DFT results

- In$_{5}$AlP$_{3}$Sb$_{3}$ (space group Amm2, No. 38): HSE06 (remark: doubtful: it includes the strain energy of another functional's geometry) formation energy 0.05 eV/atom
- Co2Rh3Pt2 (space group C2/m): AM05 density of states within about 0.2 eV of the Fermi level 1.349 states/eV per atom, spin polarisation near the Fermi level -11.28 %, largest spin moment on one atom 1.888 μB